* bare amorphous HfO2 surface, tricarbonyl(trimethylenemethane)ruthenium adsorbed, 1.19 nm² surface unit cell, gas-phase pressure of 10 Pa: transition-state theory on optB88-vdW//r2SCAN+rVV10 (remark: not checked against measurements; one patch of a glass that a learned potential made; the adsorbed molecule has a nearly broken bond) base-10 logarithm of the equilibrium fractional coverage of the intact adsorbate at 250 °C, without reactions -4.3
* model SiOCH: methylated a-SiO2, 2.8 Si-CH3 nm⁻², 1.4 OH nm⁻², reaction C7H5O2* + H* → PhCOOH at a full inhibitor layer of benzoic acid (bound by PhCOOH + OH* → C7H5O2* + H2O; 0.7 per nm²), 1.45 nm² surface unit cell: r2SCAN+rVV10 (remark: one patch of a glass that a learned potential made; the saddle may be that of another motion; the slab may have a lower form) Bader charge of the reacting Si atom at the transition state 3.33 e, Bader charge of the reacting H atom at the transition state 0.62 e
* clean copper (111) surface, bis(ethylcyclopentadienyl)ruthenium adsorbed on a full inhibitor layer of butyl(dimethylamino)dimethylsilane (bound by SiMe2(nBu)(NMe2) → SiC8H20N* + ½ H2; 1.3 per nm²), 1.48 nm² surface unit cell, gas-phase pressure of 10 Pa: transition-state theory on rev-vdW-DF2//r2SCAN+rVV10 (remark: not checked against measurements; with estimated vibrations) base-10 logarithm of the equilibrium fractional coverage of the intact adsorbate at 250 °C, without reactions -7.8
* clean tungsten (110) surface, reaction [C4H9S]* + Mo(PhEt)2 → [C4H9S]Mo(PhEt)* + PhEt (Mo(PhEt)2 = bis(ethylbenzene)molybdenum) at a full inhibitor layer of butanethiol (bound by BuSH → C4H9S* + ½ H2; 6.1 per nm²), less one molecule per cell,, 1.48 nm² surface unit cell, gas-phase pressure of 10 Pa: transition-state theory on rev-vdW-DF2//r2SCAN+rVV10 (remark: not checked against measurements; a structure isn't fully relaxed; from a constrained structure, not a true saddle; the final products' energy is unknown; the reference layer relaxed to a lower form; with estimated vibrations) common logarithm of the net per-site reaction rate in s⁻¹ at 150 °C, competition from other reactions ignored -62.1, common logarithm of the net per-site reaction rate in s⁻¹ at 250 °C, competition from other reactions ignored -50.8, common logarithm of the net per-site reaction rate in s⁻¹ at 350 °C, competition from other reactions ignored -43.1
* clean (100) surface of TiN, H2 adsorbed on a full inhibitor layer of thiophene (bound by thiophene → C4H3S* + ½ H2; 3.9 per nm²), 1.78 nm² surface unit cell: r2SCAN+rVV10 (remark: this method missed its lab check on layers' densities and losses) energy of molecular adsorption, with negative values meaning bound -0.23 eV
* clean ruthenium (0001) surface, reaction Ru(acac)2(CO)2 → Ru(acac)2(CO)* + CO* (Ru(acac)2(CO)2 = bis(acetylacetonato)dicarbonylruthenium) at a full inhibitor layer of butanethiol (bound by BuSH → C4H9S* + ½ H2; 5.7 per nm²), less one molecule per cell,, 1.57 nm² surface unit cell: optB88-vdW//r2SCAN+rVV10 (remark: not checked against measurements; a higher saddle may lie on the way; from a constrained structure, not a true saddle; the inhibitors move aside, over an unknown barrier) saddle-point energy relative to the isolated reactants 1.93 eV, activation barrier from the adsorbed state 2.99 eV, transition-state destabilization by the inhibitor (positive if raised), inhibited minus uninhibited surface at their respective best sites 4.80 eV